compound; symmetry; case; functional; remark; result
Al7 Au1 Sr2; No. 99; neutral Sr self-interstitial, cell size N_atoms = 40; OFR2; -; electronic density of states near the Fermi level (within about 0.4 eV) 0.301 states/eV per atom
Sc3 Si1 Te2; No. 12; Ge on the Si site, 1/6 substitution; DFT-HSE06; -; electronic density of states near the Fermi level (within about 0.4 eV) 0.327 states/eV per atom
N1 Sc1 Sn1 Ti1; No. 186; -; OFR2; -; electronic density of states near the Fermi level (within about 0.4 eV) 0.512 states/eV per atom
Cu1 Ru2 Zn9; No. 123; neutral Cu-on-Zn antisite defect (site 3 of 4), cell size N_atoms = 48; r²SCAN+SOC; -; electronic density of states near the Fermi level (within about 0.4 eV) 0.386 states/eV per atom
Ca3 Co4 Si4; No. 121; Ga on the Si site, 1/12 substitution; r²SCAN+SOC; -; electronic density of states near the Fermi level (within about 0.4 eV) 0.547 states/eV per atom
Au1 Ni3 Sb8; No. 148; neutral Ni-on-Sb antisite defect (next to 3 Ni and 1 Sb), cell size N_atoms = 48; DFT-PBEsol; -; electronic density of states near the Fermi level (within about 0.4 eV) 0.452 states/eV per atom
D019 Ti3In; No. 194; As on the In site, dopant: As, 16.7%; DFT-PBEsol; -; electronic density of states near the Fermi level (within about 0.4 eV) 1.163 states/eV per atom
Au1 Ca1 Cu1 La1; No. 216; neutral La-on-Au antisite defect, cell size N_atoms = 32; r²SCAN+SOC; -; electronic density of states near the Fermi level (within about 0.4 eV) 0.703 states/eV per atom
Ti3Se4; P63/m; C substituting for Se (6-fold site), 1 in 16; BEEF-vdW; doubtful: the average over energy may be far from the value at the Fermi level itself, and can even change the other way; electronic density of states near the Fermi level (within about 0.4 eV) 0.652 states/eV per atom
CrMnRuSb; F-43m; neutral Mn-on-Sb antisite, 32-atom cell; rMS-RPBEl; -; "electronic density of states near the Fermi level (within about 0.4 eV) 0.499 states/eV per atom; spin polarization near EF 50.52 %; cell spin magnetic moment 65.99 Bohr magnetons; highest spin magnetic moment among all atomic sites 3.982 Bohr magnetons"
Cd2 Li2 Ti1; No. 83; -; GAM; -; "electronic density of states near the Fermi level (within about 0.4 eV) 0.790 states/eV per atom; spin polarization near EF 38.16 %; highest spin magnetic moment among all atomic sites 1.622 Bohr magnetons"
Ba8 P1 Pd3; No. 166; neutral P-on-Pd antisite defect, cell size N_atoms = 24; DFT-PBEsol; -; electronic density of states near the Fermi level (within about 0.4 eV) 0.825 states/eV per atom
RuCu6Ni2; Immm; -; DFT-PBEsol; -; "electronic density of states near the Fermi level (within about 0.4 eV) 0.986 states/eV per atom; spin polarization near EF -18.58 %; GH 64.97 GPa; Young's modulus E in the Hill approximation 175.1 GPa; maximum zone-centre phonon frequency ω_max of the modelled cell 248.3 cm-1; highest spin magnetic moment among all atomic sites 0.712 Bohr magnetons"
Pd1 Te4; No. 2; neutral missing Pd atom, cell size N_atoms = 30; DFT (LDA); -; electronic density of states near the Fermi level (within about 0.4 eV) 0.545 states/eV per atom
Ga6 Hf1 Sc1; No. 123; neutral missing Ga atom (next to 8 Ga and 4 Hf), cell size N_atoms = 32; DFT-r2SCAN; -; electronic density of states near the Fermi level (within about 0.4 eV) 0.313 states/eV per atom
Na; No. 229; -; MS-B86bl; -; electronic density of states near the Fermi level (within about 0.4 eV) 0.483 states/eV per atom